* amorphous SiO2 with 4.1 OH per nm², etch step (*O)2Si(OH)2 + HF(g) → (*O)SiF(OH)2 + *OH (HF breaking the Si-O back bond; once the site has reacted with 1 H2O), at the Si that starts bonded to O at 1.61, O at 1.63, O at 1.63 and O at 1.63 Å, whose 1.63 Å bond breaks, 1.45 nm² cell: r²SCAN+rVV10 (remark: not checked against measurements; one patch of a glass that a learned potential made; one site of one small amorphous model; the surface is metastable, as it has a lower form) pre-reaction adsorption energy (negative = favorable) -0.65 eV, product energy relative to the separated reactants -0.44 eV, reaction energy at the most favourable site found (product relative to separated reactants) -0.69 eV
* dimer-reconstructed Si(100)-(2×1) surface with each dimer atom capped by one F, etch step (*Ge)2SiF2 + HF(g) → (*Ge)SiF3 + *GeH (HF breaking the Si-Ge back bond; once the site has reacted with 1 F2; Ge in place of two of the site's Si neighbours), surface area of 1.18 nm² per cell: ωB97M-V//r²SCAN+rVV10 (remark: not checked against measurements) pre-reaction adsorption energy, negative for a bound state -0.35 eV, reaction energy relative to the separated reactants -1.14 eV